Relaxed structures from a DFT study of these cases:
- MoCl5 adsorbed on a full inhibitor layer of imidazole (bound by imidazole → C3H3N2* + ½ H2; 6.1 per nm²) on bare W(110)
- the reaction MoCl5 → MoCl4* + Cl* at a full inhibitor layer of imidazole (bound by imidazole → C3H3N2* + ½ H2; 6.1 per nm²) on bare W(110)
- the reaction [C3H2N2]H* + MoCl5 → [C3H2N2]MoCl4* + HCl at a full inhibitor layer of imidazole (bound by imidazole → C3H3N2* + ½ H2; 6.1 per nm²) on bare W(110)
- MoCl5 adsorbed on a full inhibitor layer of imidazole (bound by imidazole → C3H3N2* + ½ H2; 6.1 per nm²), less one molecule per cell, on bare W(110)
- the reaction MoCl5 → MoCl4* + Cl* at a full inhibitor layer of imidazole (bound by imidazole → C3H3N2* + ½ H2; 6.1 per nm²), less one molecule per cell, on bare W(110)

They can include metastable forms and reference structures, such as a clean host or a free molecule. Learned potentials proposed many of the starting structures, and made any amorphous part.

A slab (C27Cl5H27MoN18W84, net moment 2.2 μB), relaxed in r2SCAN+rVV10 with the first 42 atoms held:
162
Lattice="12.9382 0 0 -5.9863 11.47 0 0 0 30" pbc="T T F"
W 3.862 0.273 6
W 11.586 0.819 6
W 6.373 1.365 6
W 1.159 1.912 6
W 8.883 2.458 6
W 3.669 3.004 6
W -1.545 3.55 6
W 6.179 4.096 6
W 0.965 4.643 6
W 8.69 5.189 6
W 3.476 5.735 6
W -1.738 6.281 6
W 5.986 6.827 6
W 0.772 7.374 6
W 8.497 7.92 6
W 3.283 8.466 6
W -1.931 9.012 6
W 5.793 9.558 6
W 0.579 10.104 6
W -4.635 10.651 6
W 3.09 11.197 6
W 0 0 8.235
W 7.724 0.546 8.235
W 2.51 1.092 8.235
W 10.235 1.639 8.235
W 5.021 2.185 8.235
W -0.193 2.731 8.235
W 7.531 3.277 8.235
W 2.317 3.823 8.235
W 10.042 4.37 8.235
W 4.828 4.916 8.235
W -0.386 5.462 8.235
W 7.338 6.008 8.235
W 2.124 6.554 8.235
W -3.09 7.101 8.235
W 4.635 7.647 8.235
W -0.579 8.193 8.235
W 7.145 8.739 8.235
W 1.931 9.285 8.235
W -3.283 9.832 8.235
W 4.441 10.378 8.235
W -0.772 10.924 8.235
W 0.949 4.636 10.45
W 0.798 7.368 10.45
W -1.932 8.993 10.433
W 3.85 0.268 10.472
W 11.569 0.827 10.466
W 6.389 1.367 10.465
W 1.156 1.891 10.476
W 8.879 2.473 10.467
W 3.655 2.989 10.479
W -1.539 3.549 10.466
W 6.176 4.109 10.458
W 8.696 5.186 10.473
W 3.489 5.733 10.45
W -1.745 6.284 10.482
W 6.004 6.843 10.464
W 8.497 7.911 10.48
W 3.309 8.469 10.457
W 5.794 9.566 10.464
W 0.578 10.1 10.472
W -4.641 10.644 10.491
W 3.08 11.193 10.5
W 7.719 0.58 12.647
W 5.038 2.213 12.599
W 2.291 3.851 12.614
W 4.815 4.932 12.601
W 2.085 6.539 12.576
W -3.274 9.863 12.643
W -0.772 10.908 12.606
W 0.028 0.009 12.68
W 10.237 1.658 12.726
W -0.216 2.723 12.674
W 7.494 3.257 12.727
W 10.039 4.391 12.68
W -0.393 5.513 12.695
W 7.298 5.992 12.695
W -3.12 7.082 12.749
W 4.639 7.667 12.658
W -0.599 8.206 12.656
W 7.147 8.754 12.713
W 4.486 10.364 12.677
W 2.542 1.124 12.754
W 1.923 9.269 12.767
N 4.097 3.664 14.196
C 3.318 2.455 14.297
C 2.517 7.813 14.39
N 0.32 11.318 14.392
C 1.365 10.412 14.488
C -3.76 10.811 14.522
N -4.995 11.433 14.614
C 10.201 0.778 14.719
C -0.044 3.61 14.657
C 9.318 4.019 14.692
C 7.266 6.798 14.708
N 3.845 7.658 14.71
C -1.297 8.176 14.681
N 8.065 3.495 14.79
N -0.431 4.909 14.772
N -2.476 7.521 14.836
N 7.195 8.154 14.8
N 4.574 10.936 14.757
C 4.36 4.123 15.49
H 0.817 7.312 15.498
N 1.823 7.387 15.498
C 6.072 0.423 15.637
H 4.947 5.008 15.647
N 3.16 2.305 15.659
H 5.295 1.151 15.791
N 1.71 10.428 15.82
N -3.286 10.766 15.815
C 0.722 0.228 15.939
N 0.313 3.224 15.914
N -0.933 8.618 15.929
N 10.052 1.156 16.019
N 9.73 4.236 15.972
N 7.157 6.33 15.983
C 3.937 7.234 15.996
H 2.689 1.525 16.09
H 0.665 2.308 16.141
C 7.725 3.357 16.111
C -0.314 5.302 16.085
C 7.082 8.508 16.118
H -0.119 9.185 16.121
H -2.397 10.367 16.075
C 4.651 10.521 16.062
H -2.306 4.625 16.218
C -2.815 7.524 16.164
H 2.555 10.01 16.181
H -0.233 0.608 16.261
H 9.713 2.056 16.329
H 7.216 5.354 16.254
H 4.907 9.514 16.334
H 6.79 2.94 16.441
C 3.754 3.305 16.373
H -0.609 6.273 16.441
H 7.042 9.528 16.441
H 4.873 7.045 16.488
H 9.252 7.027 16.539
C 2.668 7.052 16.5
C 0.953 11.346 16.521
C -4.209 11.26 16.693
C 0.154 4.246 16.815
C 10.318 0.108 16.868
C 8.762 3.829 16.873
C 7.056 7.376 16.876
C -1.868 8.208 16.869
H 3.637 3.379 17.444
H 2.341 6.662 17.45
H 7.081 0.076 17.574
H -4.043 11.27 17.759
H 10.231 0.199 17.939
H 8.87 3.892 17.943
H 0.389 4.138 17.862
H 6.995 7.219 17.94
H -1.768 8.426 17.919
Cl 4.446 0.658 18.688
Cl 5.738 4.706 18.803
Cl 7.42 1.904 19.43
Mo 5.145 2.641 19.703
Cl 2.831 3.353 19.698
Cl 5.234 2.585 21.94

A slab (C27Cl5H27MoN18W84, net moment 2.3 μB), relaxed in r2SCAN+rVV10 with the first 42 atoms held:
162
Lattice="12.9382 0 0 -5.9863 11.47 0 0 0 30" pbc="T T F"
W 3.862 0.273 6
W 11.586 0.819 6
W 6.373 1.365 6
W 1.159 1.912 6
W 8.883 2.458 6
W 3.669 3.004 6
W -1.545 3.55 6
W 6.179 4.096 6
W 0.965 4.643 6
W 8.69 5.189 6
W 3.476 5.735 6
W -1.738 6.281 6
W 5.986 6.827 6
W 0.772 7.374 6
W 8.497 7.92 6
W 3.283 8.466 6
W -1.931 9.012 6
W 5.793 9.558 6
W 0.579 10.104 6
W -4.635 10.651 6
W 3.09 11.197 6
W 0 0 8.235
W 7.724 0.546 8.235
W 2.51 1.092 8.235
W 10.235 1.639 8.235
W 5.021 2.185 8.235
W -0.193 2.731 8.235
W 7.531 3.277 8.235
W 2.317 3.823 8.235
W 10.042 4.37 8.235
W 4.828 4.916 8.235
W -0.386 5.462 8.235
W 7.338 6.008 8.235
W 2.124 6.554 8.235
W -3.09 7.101 8.235
W 4.635 7.647 8.235
W -0.579 8.193 8.235
W 7.145 8.739 8.235
W 1.931 9.285 8.235
W -3.283 9.832 8.235
W 4.441 10.378 8.235
W -0.772 10.924 8.235
W -1.922 9.003 10.447
W 5.794 9.567 10.446
W 3.846 0.248 10.52
W 11.568 0.832 10.465
W 6.383 1.36 10.469
W 1.158 1.897 10.478
W 8.88 2.478 10.466
W 3.652 2.983 10.483
W -1.539 3.549 10.474
W 6.171 4.105 10.458
W 0.953 4.637 10.452
W 8.681 5.177 10.459
W 3.484 5.73 10.453
W -1.757 6.273 10.465
W 6.004 6.84 10.452
W 0.794 7.367 10.458
W 8.508 7.928 10.489
W 3.307 8.467 10.459
W 0.582 10.107 10.485
W -4.635 10.654 10.491
W 3.082 11.195 10.496
W 0.007 0.013 12.631
W 7.74 0.605 12.618
W 5.038 2.201 12.595
W 2.293 3.866 12.633
W 4.82 4.941 12.586
W 2.079 6.545 12.601
W -3.134 7.105 12.625
W 4.642 7.663 12.644
W -0.593 8.154 12.584
W 10.245 1.669 12.741
W -0.199 2.732 12.665
W 10.034 4.4 12.687
W -0.4 5.512 12.692
W 7.295 5.984 12.688
W 7.128 8.762 12.685
W 4.492 10.358 12.67
W -0.766 10.858 12.709
W 2.541 1.144 12.777
W 7.499 3.274 12.752
W 1.945 9.27 12.769
W -3.308 9.911 12.811
N 4.092 3.692 14.179
N -2.332 8.261 14.246
C 3.401 2.435 14.312
C -1.43 9.389 14.282
C 2.476 7.831 14.427
N 0.504 11.433 14.354
C 1.495 10.467 14.475
N 0.822 0.142 14.587
C 0.082 3.683 14.62
N 3.804 7.558 14.65
C -3.963 10.94 14.612
C 10.232 0.76 14.73
C 9.362 3.968 14.704
C 7.38 6.82 14.688
N 4.636 10.928 14.737
N 8.086 3.504 14.828
N -0.46 4.927 14.756
N 7.257 8.172 14.769
C 4.433 4.145 15.458
C 6.333 0.619 15.574
H 4.995 5.052 15.583
N 1.858 7.637 15.641
C -2.494 7.792 15.553
N -1.094 9.49 15.634
H 5.611 1.404 15.701
N 3.363 2.251 15.685
N 0.654 3.411 15.83
H -3.118 6.937 15.753
H 0.87 7.79 15.773
N 1.867 10.527 15.791
C 0.471 0.518 15.859
N -3.592 10.951 15.943
N 10.097 1.105 16.044
H 1.161 2.567 16.046
N 9.818 4.154 15.979
C -0.235 5.387 16.032
N 7.437 6.374 15.975
C 3.985 7.262 15.964
H -0.591 10.275 16.041
C 4.762 10.489 16.03
H -0.437 1.057 16.055
H 3.062 1.395 16.126
C 7.273 8.55 16.086
C 7.771 3.387 16.16
H -2.186 4.477 16.198
H 2.668 10.049 16.173
H 7.521 5.402 16.251
H 5.061 9.487 16.272
H -2.758 10.537 16.326
H 9.731 1.984 16.378
C 3.968 3.27 16.367
H -0.599 6.341 16.37
H 4.95 7.037 16.389
C -1.74 8.54 16.386
H 7.203 9.574 16.397
C 7.186 0.053 16.461
H 6.813 3.057 16.521
C 2.762 7.318 16.596
C 1.441 0.092 16.717
C 0.457 4.432 16.72
C 10.414 0.047 16.866
C 8.849 3.794 16.901
C 7.379 7.429 16.858
H 3.982 3.302 17.443
H 7.352 0.264 17.51
H -1.619 8.497 17.458
H 2.495 7.13 17.623
H 0.815 4.377 17.736
H 1.563 0.205 17.784
H 10.36 0.115 17.94
H 7.422 7.293 17.926
H 8.985 3.854 17.969
Cl -1.479 11.194 18.498
Cl 5.695 3.881 19.217
Cl 2.673 2.349 19.288
Mo 4.996 1.708 19.71
Cl 7.304 1.059 19.77
Cl 4.642 1.455 21.91

A slab (C27H27N18W84), relaxed in r2SCAN+rVV10 with the first 42 atoms held:
156
Lattice="12.9382 0 0 -5.9863 11.47 0 0 0 25" pbc="T T F"
W 3.862 0.273 6
W 11.586 0.819 6
W 6.373 1.365 6
W 1.159 1.912 6
W 8.883 2.458 6
W 3.669 3.004 6
W -1.545 3.55 6
W 6.179 4.096 6
W 0.965 4.643 6
W 8.69 5.189 6
W 3.476 5.735 6
W -1.738 6.281 6
W 5.986 6.827 6
W 0.772 7.374 6
W 8.497 7.92 6
W 3.283 8.466 6
W -1.931 9.012 6
W 5.793 9.558 6
W 0.579 10.104 6
W -4.635 10.651 6
W 3.09 11.197 6
W 0 0 8.235
W 7.724 0.546 8.235
W 2.51 1.092 8.235
W 10.235 1.639 8.235
W 5.021 2.185 8.235
W -0.193 2.731 8.235
W 7.531 3.277 8.235
W 2.317 3.823 8.235
W 10.042 4.37 8.235
W 4.828 4.916 8.235
W -0.386 5.462 8.235
W 7.338 6.008 8.235
W 2.124 6.554 8.235
W -3.09 7.101 8.235
W 4.635 7.647 8.235
W -0.579 8.193 8.235
W 7.145 8.739 8.235
W 1.931 9.285 8.235
W -3.283 9.832 8.235
W 4.441 10.378 8.235
W -0.772 10.924 8.235
W -1.92 9.004 10.444
W 5.793 9.564 10.444
W 3.848 0.249 10.519
W 11.568 0.831 10.461
W 6.383 1.362 10.47
W 1.16 1.899 10.477
W 8.878 2.479 10.466
W 3.652 2.985 10.482
W -1.539 3.549 10.471
W 6.17 4.105 10.465
W 0.956 4.639 10.456
W 8.679 5.178 10.458
W 3.485 5.729 10.459
W -1.755 6.274 10.467
W 6.003 6.835 10.455
W 0.795 7.368 10.461
W 8.508 7.927 10.488
W 3.307 8.467 10.458
W 0.582 10.108 10.485
W -4.634 10.654 10.491
W 3.081 11.195 10.494
W -0.003 0.011 12.62
W 7.743 0.606 12.621
W 5.035 2.207 12.595
W 2.299 3.873 12.635
W 4.815 4.934 12.613
W 2.08 6.546 12.604
W -3.136 7.108 12.623
W 4.644 7.659 12.64
W -0.593 8.157 12.585
W 10.251 1.67 12.73
W -0.203 2.743 12.654
W 10.024 4.401 12.684
W -0.404 5.514 12.693
W 7.291 5.981 12.688
W 7.126 8.769 12.681
W 4.49 10.357 12.662
W -0.761 10.86 12.706
W 2.528 1.153 12.777
W 7.504 3.273 12.758
W 1.947 9.275 12.777
W -3.313 9.904 12.805
N 4.107 3.666 14.241
N -2.327 8.272 14.249
C 3.421 2.397 14.3
C -1.415 9.402 14.269
C 2.487 7.866 14.429
N 0.504 11.436 14.366
N 0.882 0.226 14.542
C 1.506 10.475 14.476
C 0.114 3.714 14.579
N 3.806 7.546 14.643
C -3.978 10.903 14.584
C 10.282 0.776 14.721
C 9.366 3.986 14.698
C 7.382 6.818 14.685
N 4.647 10.933 14.742
N -0.486 4.928 14.775
N 7.228 8.166 14.779
N 8.102 3.495 14.867
C 4.488 4.011 15.544
C 6.365 0.648 15.572
N 1.865 7.671 15.642
C -2.469 7.806 15.557
N -1.052 9.497 15.622
H 5.693 1.479 15.677
N 3.393 2.102 15.674
N 0.813 3.47 15.732
H 5.044 4.913 15.721
C 0.514 0.591 15.818
H -3.09 6.95 15.766
H 0.882 7.854 15.767
N 1.9 10.547 15.797
H 1.439 2.688 15.859
N -3.63 10.858 15.94
H 3.27 1.141 15.973
N 10.191 1.146 16.036
H -0.352 1.202 15.99
N 9.857 4.196 15.959
C -0.164 5.398 16.025
N 7.471 6.364 15.97
C 3.984 7.229 15.954
H -0.584 10.311 16.006
C 4.791 10.508 16.033
H -2.141 4.53 16.129
C 7.251 8.535 16.095
C 7.835 3.384 16.204
H 7.599 5.394 16.229
H 2.74 10.114 16.152
H 5.054 9.495 16.278
H -3.08 10.094 16.307
H 9.884 2.052 16.353
C 4.07 3.057 16.4
H -0.536 6.339 16.393
H 4.949 6.976 16.362
C -1.697 8.551 16.382
H 7.154 9.557 16.409
C 7.235 0.094 16.452
H 6.891 3.031 16.58
C 0.641 4.483 16.639
C 2.767 7.317 16.591
C 1.39 0.038 16.692
C 10.496 0.086 16.866
C 8.927 3.822 16.915
C 7.397 7.414 16.862
H -1.538 8.469 17.447
H 7.47 0.359 17.47
H 4.19 2.982 17.471
H 1.092 4.466 17.617
H 2.492 7.123 17.615
H 1.414 0.05 17.77
H 10.503 0.172 17.94
H 7.465 7.277 17.929
H 9.104 3.914 17.974

A slab (C27Cl5H27MoN18W84, net moment 1.8 μB), relaxed in r2SCAN+rVV10 with the first 42 atoms held:
162
Lattice="12.9382 0 0 -5.9863 11.47 0 0 0 30" pbc="T T F"
W 3.862 0.273 6
W 11.586 0.819 6
W 6.373 1.365 6
W 1.159 1.912 6
W 8.883 2.458 6
W 3.669 3.004 6
W -1.545 3.55 6
W 6.179 4.096 6
W 0.965 4.643 6
W 8.69 5.189 6
W 3.476 5.735 6
W -1.738 6.281 6
W 5.986 6.827 6
W 0.772 7.374 6
W 8.497 7.92 6
W 3.283 8.466 6
W -1.931 9.012 6
W 5.793 9.558 6
W 0.579 10.104 6
W -4.635 10.651 6
W 3.09 11.197 6
W 0 0 8.235
W 7.724 0.546 8.235
W 2.51 1.092 8.235
W 10.235 1.639 8.235
W 5.021 2.185 8.235
W -0.193 2.731 8.235
W 7.531 3.277 8.235
W 2.317 3.823 8.235
W 10.042 4.37 8.235
W 4.828 4.916 8.235
W -0.386 5.462 8.235
W 7.338 6.008 8.235
W 2.124 6.554 8.235
W -3.09 7.101 8.235
W 4.635 7.647 8.235
W -0.579 8.193 8.235
W 7.145 8.739 8.235
W 1.931 9.285 8.235
W -3.283 9.832 8.235
W 4.441 10.378 8.235
W -0.772 10.924 8.235
W 3.48 5.747 10.416
W 0.793 7.39 10.419
W -1.92 9.002 10.419
W 3.854 0.281 10.453
W 11.568 0.8 10.507
W 6.381 1.357 10.461
W 1.171 1.883 10.45
W 3.664 3.013 10.465
W -1.55 3.537 10.478
W 6.18 4.093 10.473
W 0.948 4.642 10.451
W 8.684 5.172 10.473
W -1.757 6.263 10.488
W 5.999 6.815 10.465
W 8.488 7.896 10.459
W 3.306 8.479 10.452
W 5.788 9.551 10.466
W 0.585 10.128 10.481
W -4.65 10.635 10.474
W 8.891 2.451 10.556
W 3.092 11.19 10.569
W 2.33 3.934 12.524
W -0.126 2.649 12.621
W -0.397 5.513 12.576
W 2.068 6.574 12.588
W 4.59 7.617 12.575
W -0.588 8.205 12.639
W -3.273 9.835 12.569
W -0.776 10.956 12.617
W 2.473 1.083 12.698
W 4.943 2.206 12.673
W 7.423 3.281 12.711
W 4.814 4.96 12.707
W 7.304 6.046 12.694
W -3.136 7.113 12.718
W 7.156 8.737 12.713
W 6.972 11.373 12.679
W 7.748 0.571 12.837
W 10.334 1.699 12.781
W 9.908 4.462 12.834
W 1.829 9.296 12.755
W 4.449 10.342 12.796
N -1.143 4.372 14.169
C 11.346 3.015 14.287
C 2.749 7.72 14.256
N 3.833 8.645 14.379
C -3.647 10.73 14.447
Cl 1.521 2.866 14.517
N 0.175 11.158 14.52
N 10.198 0.036 14.601
C 9.057 0.818 14.583
C 4.61 3.117 14.63
C -1.241 7.944 14.642
C 1.201 10.236 14.558
N -4.829 11.441 14.577
C 7.181 7.036 14.662
N 7.702 3.745 14.797
C 8.917 4.337 14.801
N 4.798 4.461 14.771
N -2.522 7.517 14.77
N 7.356 8.375 14.811
C -0.737 4.812 15.427
N 2.465 7.298 15.541
N -1.42 2.769 15.627
H -0.355 5.805 15.562
C 4.198 8.63 15.726
N -3.072 10.717 15.688
C 5.915 0.137 15.81
N 4.035 2.717 15.812
H 1.835 6.537 15.784
C 1.069 0.412 15.888
N 8.889 1.227 15.877
H 3.553 1.837 15.938
N 6.88 6.565 15.899
N -0.764 8.131 15.902
N 1.54 10.123 15.89
H -2.224 10.212 15.904
C 4.691 11.452 15.896
H 5.188 0.889 16.026
C 4.333 4.864 15.998
H 11.225 1.911 16.065
C 7.261 3.587 16.096
N 9.219 4.556 16.109
H 6.721 5.588 16.111
C -2.825 7.438 16.107
H 0.184 8.401 16.114
C 7.223 8.705 16.134
H 5.037 9.174 16.088
H 5.624 10.984 16.148
H 8.17 1.873 16.181
H 2.376 9.66 16.227
H 0.296 1.062 16.25
H 6.325 3.123 16.349
H 4.417 5.881 16.325
C -0.895 3.813 16.356
C 3.376 7.809 16.423
H 10.069 4.983 16.459
H 9.164 7.115 16.479
H 7.374 9.704 16.503
C -3.842 11.414 16.581
C 9.831 0.689 16.701
C 3.851 3.786 16.664
C 0.762 10.959 16.655
C 6.936 7.571 16.833
C -1.731 7.816 16.83
C 8.225 4.091 16.928
H 3.362 7.545 17.469
H 2.389 0.048 17.626
H 3.367 3.681 17.622
H 0.873 11.027 17.726
H 9.889 0.914 17.758
H 10.773 3.325 17.83
H 6.811 7.39 17.888
H -1.545 7.803 17.89
H 8.301 4.172 18.002
Cl 0.787 5.785 18.019
Cl 1.218 2.474 18.399
Mo -0.745 3.869 18.447
Cl -2.375 5.486 19.139
Cl 11.298 2.204 19.884

A slab (C27Cl5H27MoN18W84, net moment 2.1 μB), relaxed in r2SCAN+rVV10 with the first 42 atoms held:
162
Lattice="12.9382 0 0 -5.9863 11.47 0 0 0 30" pbc="T T F"
W 3.862 0.273 6
W 11.586 0.819 6
W 6.373 1.365 6
W 1.159 1.912 6
W 8.883 2.458 6
W 3.669 3.004 6
W -1.545 3.55 6
W 6.179 4.096 6
W 0.965 4.643 6
W 8.69 5.189 6
W 3.476 5.735 6
W -1.738 6.281 6
W 5.986 6.827 6
W 0.772 7.374 6
W 8.497 7.92 6
W 3.283 8.466 6
W -1.931 9.012 6
W 5.793 9.558 6
W 0.579 10.104 6
W -4.635 10.651 6
W 3.09 11.197 6
W 0 0 8.235
W 7.724 0.546 8.235
W 2.51 1.092 8.235
W 10.235 1.639 8.235
W 5.021 2.185 8.235
W -0.193 2.731 8.235
W 7.531 3.277 8.235
W 2.317 3.823 8.235
W 10.042 4.37 8.235
W 4.828 4.916 8.235
W -0.386 5.462 8.235
W 7.338 6.008 8.235
W 2.124 6.554 8.235
W -3.09 7.101 8.235
W 4.635 7.647 8.235
W -0.579 8.193 8.235
W 7.145 8.739 8.235
W 1.931 9.285 8.235
W -3.283 9.832 8.235
W 4.441 10.378 8.235
W -0.772 10.924 8.235
W 0.795 7.366 10.446
W 3.306 8.457 10.44
W -1.922 8.99 10.43
W 3.854 0.26 10.465
W 11.577 0.842 10.48
W 6.396 1.361 10.457
W 8.861 2.468 10.466
W 3.669 2.985 10.46
W -1.53 3.557 10.457
W 6.183 4.115 10.463
W 0.948 4.632 10.465
W 8.685 5.19 10.472
W 3.486 5.715 10.467
W -1.754 6.289 10.468
W 5.999 6.841 10.471
W 8.487 7.912 10.468
W 5.792 9.585 10.484
W 0.587 10.107 10.491
W -4.636 10.653 10.481
W 3.089 11.166 10.482
W 1.159 1.906 10.554
W 5.041 2.216 12.536
W 10.189 1.679 12.588
W 4.787 4.942 12.613
W -0.398 5.482 12.649
W 2.089 6.561 12.577
W 4.631 7.686 12.648
W -3.27 9.818 12.583
W 4.482 10.416 12.623
W -0.775 10.895 12.623
W 7.678 0.598 12.731
W -0.235 2.728 12.732
W 7.494 3.27 12.746
W 10.026 4.423 12.65
W 7.283 6.003 12.719
W -3.109 7.08 12.747
W -0.581 8.209 12.661
W 7.143 8.759 12.714
W 2.576 1.121 12.778
W 2.216 3.856 12.767
W 1.929 9.25 12.799
W -5.894 11.439 12.781
N 4.045 3.706 14.24
N 11.262 0.184 14.251
C 11.682 1.563 14.287
C 3.624 2.33 14.302
N 0.426 11.303 14.342
C 2.592 7.761 14.388
C 1.431 10.311 14.536
C -3.546 10.678 14.488
N 1.346 0.053 14.592
C 0.976 3.923 14.564
C 9.331 4.176 14.68
N 0.027 4.906 14.701
C 7.268 6.904 14.715
N 3.927 7.789 14.699
C -1.268 8.025 14.681
N 8.066 3.698 14.805
N -2.466 7.402 14.822
N 7.196 8.261 14.784
C 6.905 0.97 14.983
H 6.224 1.781 15.173
C 4.44 4.101 15.522
N 1.957 7.334 15.528
N 11.527 1.904 15.615
N 3.821 1.995 15.636
H 0.957 7.213 15.592
C 4.993 11.248 15.554
H 4.792 5.103 15.703
N 2.163 10.588 15.684
N 1.276 3.519 15.85
H 4.612 10.267 15.775
N -3.054 10.545 15.75
C 1.199 0.391 15.936
C 7.935 0.519 15.923
N 9.795 4.335 15.948
N -0.875 8.387 15.938
H 3.916 1.04 15.964
H -1.207 2.819 15.982
C -0.194 5.127 16.036
N 7.178 6.47 16.004
C 4.077 7.46 16.003
H -2.214 10.042 15.995
H 8.821 1.139 16.057
H 1.93 2.777 16.065
C 7.777 3.535 16.143
C 7.097 8.658 16.091
H -2.247 4.734 16.173
C -2.795 7.369 16.153
H -0.055 8.929 16.188
H 0.425 1.031 16.297
H 7.27 5.498 16.282
C 11.113 0.846 16.375
C 4.339 3.043 16.355
H -0.834 5.912 16.411
H 7.006 9.689 16.383
H 6.859 3.122 16.516
H 9.252 6.908 16.519
C 2.844 7.154 16.527
H 5.022 7.471 16.507
C -3.827 11.227 16.65
C 0.593 4.26 16.758
C 8.856 3.941 16.87
C 7.102 7.542 16.873
C -1.809 7.975 16.871
H 10.959 0.92 17.438
H 4.607 2.92 17.393
H 2.554 6.862 17.52
Cl -0.737 11.434 17.605
H -3.61 11.226 17.705
H 0.705 4.135 17.823
Mo 1.66 10.927 17.754
H 9.033 3.965 17.931
H 7.046 7.421 17.942
H -1.675 8.162 17.922
Cl 0.952 8.737 18.416
Cl 3.855 10.29 18.468
Cl 7.879 1.477 19.026
H 9.818 2.062 19.305
Cl 11.001 2.675 19.402

A slab (C27Cl4H26MoN18W84, net moment 2.1 μB), relaxed in r2SCAN+rVV10 with the first 42 atoms held:
160
Lattice="12.9382 0 0 -5.9863 11.47 0 0 0 30" pbc="T T F"
W 3.862 0.273 6
W 11.586 0.819 6
W 6.373 1.365 6
W 1.159 1.912 6
W 8.883 2.458 6
W 3.669 3.004 6
W -1.545 3.55 6
W 6.179 4.096 6
W 0.965 4.643 6
W 8.69 5.189 6
W 3.476 5.735 6
W -1.738 6.281 6
W 5.986 6.827 6
W 0.772 7.374 6
W 8.497 7.92 6
W 3.283 8.466 6
W -1.931 9.012 6
W 5.793 9.558 6
W 0.579 10.104 6
W -4.635 10.651 6
W 3.09 11.197 6
W 0 0 8.235
W 7.724 0.546 8.235
W 2.51 1.092 8.235
W 10.235 1.639 8.235
W 5.021 2.185 8.235
W -0.193 2.731 8.235
W 7.531 3.277 8.235
W 2.317 3.823 8.235
W 10.042 4.37 8.235
W 4.828 4.916 8.235
W -0.386 5.462 8.235
W 7.338 6.008 8.235
W 2.124 6.554 8.235
W -3.09 7.101 8.235
W 4.635 7.647 8.235
W -0.579 8.193 8.235
W 7.145 8.739 8.235
W 1.931 9.285 8.235
W -3.283 9.832 8.235
W 4.441 10.378 8.235
W -0.772 10.924 8.235
W 0.793 7.366 10.445
W 3.306 8.458 10.441
W -1.923 8.991 10.429
W 3.854 0.26 10.464
W 11.577 0.842 10.479
W 6.396 1.361 10.458
W 8.861 2.468 10.466
W 3.669 2.985 10.46
W -1.53 3.557 10.457
W 6.183 4.114 10.464
W 0.949 4.633 10.464
W 8.684 5.19 10.471
W 3.487 5.715 10.466
W -1.754 6.289 10.468
W 6 6.841 10.467
W 8.487 7.913 10.469
W 5.792 9.586 10.484
W 0.588 10.105 10.493
W -4.637 10.653 10.482
W 3.089 11.165 10.482
W 1.159 1.907 10.554
W 5.042 2.215 12.536
W 10.189 1.676 12.586
W 10.023 4.425 12.649
W 4.788 4.94 12.611
W 2.083 6.56 12.583
W 4.636 7.69 12.637
W -3.272 9.819 12.585
W 4.483 10.419 12.63
W -0.776 10.894 12.623
W 7.681 0.594 12.724
W -0.235 2.729 12.729
W -0.401 5.481 12.651
W 7.282 6 12.712
W -3.11 7.081 12.748
W -0.585 8.21 12.661
W 7.143 8.76 12.718
W 2.574 1.122 12.778
W 7.497 3.267 12.752
W 2.215 3.86 12.767
W 1.931 9.242 12.802
W -5.902 11.439 12.781
N 4.047 3.706 14.238
N 11.259 0.197 14.27
C 11.682 1.575 14.286
C 3.624 2.331 14.302
N 0.424 11.297 14.337
C 2.565 7.701 14.407
C 1.418 10.293 14.543
C -3.559 10.675 14.49
N 1.34 0.062 14.582
C 0.985 3.936 14.568
C 9.334 4.183 14.68
N 0.036 4.919 14.706
C 7.267 6.888 14.715
N 3.909 7.737 14.675
C -1.272 8.033 14.681
N 8.084 3.674 14.823
N -2.463 7.397 14.825
N 7.199 8.245 14.788
C 6.9 0.953 14.992
H 6.229 1.774 15.172
C 4.45 4.101 15.518
N 11.519 1.942 15.606
N 3.827 1.996 15.637
N 1.962 7.386 15.601
C 4.977 11.288 15.579
H 4.801 5.104 15.698
H 0.965 7.283 15.713
N 2.139 10.559 15.693
H 4.583 10.315 15.816
N -3.083 10.543 15.757
C 1.183 0.409 15.922
C 7.916 0.489 15.938
H -1.231 2.873 15.939
N 1.294 3.537 15.853
N 9.815 4.352 15.94
N -0.883 8.406 15.936
H 3.925 1.04 15.966
C -0.172 5.149 16.042
N 7.187 6.451 16.004
C 4.1 7.505 15.992
H -2.248 10.037 16.013
H 8.804 1.1 16.086
H 1.955 2.801 16.066
H -2.241 4.792 16.144
C 7.113 8.639 16.096
C 7.822 3.496 16.164
C -2.791 7.367 16.157
H -0.081 8.979 16.176
H 0.413 1.061 16.267
H 7.274 5.479 16.28
C 11.086 0.902 16.383
C 4.355 3.042 16.351
H -0.806 5.94 16.417
H 7.024 9.67 16.39
H 9.262 6.899 16.525
H 5.06 7.539 16.464
H 6.924 3.055 16.554
C 2.88 7.268 16.579
C -3.855 11.24 16.647
C 0.62 4.287 16.762
C 8.904 3.924 16.878
C 7.121 7.521 16.876
C -1.813 7.989 16.871
H 10.888 0.992 17.439
H 4.632 2.917 17.386
H 2.618 7.078 17.604
Cl -0.785 11.413 17.593
H -3.645 11.243 17.703
H 0.756 4.18 17.826
Mo 1.613 10.934 17.784
H 9.09 3.929 17.938
H 7.067 7.398 17.945
H -1.682 8.187 17.921
Cl 0.896 8.75 18.493
Cl 3.823 10.287 18.461
Cl 7.815 1.453 19.013
